Computed values

DFT (PBEsol) gives ordered CdS0.25Se0.75 in #115 a heat of formation of -0.58 eV atom⁻¹.
r2SCAN+rVV10 predicts that CuMg2I6 in #12 has a heat of formation of -1.09 eV atom⁻¹.
DFT (PBEsol) gives Sr2GaTaO6 (strontium gallium tantalate) in #12 a heat of formation of -2.89 eV atom⁻¹.
DFT-LDA gives ordered Sr0.5Ba0.5CuAs in #164 a heat of formation of -0.81 eV atom⁻¹.
r2SCAN meta-GGA predicts that NbAu3SeTe3 in #160 has a heat of formation of -0.33 eV atom⁻¹.
DFT-LDA predicts that NbTa2Si in #40 (remark: doubtful: it includes the strain energy of another functional's geometry) has a heat of formation of -0.33 eV atom⁻¹.
SevenNet-0 (machine-learned potential) predicts that Cd2BiSbO6 in R-3 has a heat of formation of -1.27 eV atom⁻¹.
r2SCAN+rVV10 predicts that PbMgCs2Te4 in #121 has a heat of formation of -0.87 eV atom⁻¹.